DFT-LDA predicts that MgPb2S2Se (I4mm, tetragonal) (remark: doubtful: it includes the strain energy of another functional's geometry) has a ΔHf of -0.8 eV atom⁻¹.
SCAN gives AgAlTiSe4 (I-4) (remark: doubtful: it includes the strain energy of another functional's geometry) a ΔHf of -0.8 eV atom⁻¹.
DFT (PBEsol) gives FePt2Mn6 (C2/m, monoclinic) (remark: not the ground state; doubtful) a ΔHf of -0.1 eV atom⁻¹.
DFT (PBEsol) predicts that InCu2SnBi (C2/m, monoclinic) has a ΔHf of 0.1 eV atom⁻¹.
r²SCAN-L gives ordered Ga2S0.5Se2.5 (C2/m, monoclinic) (remark: doubtful: it includes the strain energy of another functional's geometry) a ΔHf of -0.4 eV atom⁻¹.
DFT-LDA predicts that Na2NiH4 (I4/mmm, tetragonal) has a ΔHf of -0.3 eV atom⁻¹.
MACE-MPA-0 (machine-learned potential) gives Y4BiSbS4 (P4/mmm) a ΔHf of -1.3 eV atom⁻¹.
r2SCAN meta-GGA predicts that Cu2CdGeS2Te2 (Ama2, orthorhombic) has a ΔHf of -0.3 eV atom⁻¹.
PET-OMAD-S (machine-learned potential) predicts that Ga2AlAs2P (P3m1, trigonal) has a ΔHf of -0.4 eV atom⁻¹.
PET-OMat-S (machine-learned potential) predicts that Pd8In (I4/mmm, tetragonal) has a ΔHf of -0.2 eV atom⁻¹.
PET-OMat-S (machine-learned potential) gives NbNi2Rh3Al2 (P3m1, trigonal) a ΔHf of -0.5 eV atom⁻¹.
mBEEF predicts that Sn2Cd3Se4Te (Imm2, orthorhombic) (remark: doubtful: it includes the strain energy of another functional's geometry) has a ΔHf of -0.4 eV atom⁻¹.
HSE06 hybrid DFT gives CaZn (Cmcm) (remark: doubtful: it includes the strain energy of another functional's geometry) a ΔHf of -0.2 eV atom⁻¹.
WC predicts that Ba3GaO (Pm-3m, cubic) has a ΔHf of -1.3 eV atom⁻¹.
DFT (PBEsol) predicts that GdAsO4 (I41/a) has a ΔHf of -2.4 eV atom⁻¹.
DFT (PBEsol) predicts that WNb (Cmmm) has a ΔHf of -0.1 eV atom⁻¹.
r2SCAN meta-GGA predicts that MgReS4 (Cmmm, orthorhombic) (remark: doubtful) has a ΔHf of -0.5 eV atom⁻¹.
PET-OMat-S (machine-learned potential) predicts that HfPtVS6 (P-31c) (remark: doubtful: it includes the strain energy of another functional's geometry) has a ΔHf of -0.8 eV atom⁻¹.
PET-OMAD-S (machine-learned potential) predicts that MgAgPt3Si (R3m, rhombohedral) has a ΔHf of -0.6 eV atom⁻¹.
r²SCAN+D3(BJ) predicts that In2GaTeSe2 (Cm, monoclinic) has a ΔHf of -0.6 eV atom⁻¹.
vdW-DF-C09 gives BaScAlO4 (Imma, orthorhombic) (remark: doubtful: it includes the strain energy of another functional's geometry) a ΔHf of -3.3 eV atom⁻¹.
DFT-LDA gives ordered Ga1.5Al0.5NAs (Pm, monoclinic) (remark: doubtful: it includes the strain energy of another functional's geometry) a ΔHf of -0.4 eV atom⁻¹.
r2SCAN meta-GGA predicts that CdAuF5 (P-1) has a ΔHf of -1.7 eV atom⁻¹.
PET-MAD-S 1.6 (machine-learned potential) gives YScAl2N4 (I-4m2, tetragonal) a ΔHf of -1.5 eV atom⁻¹.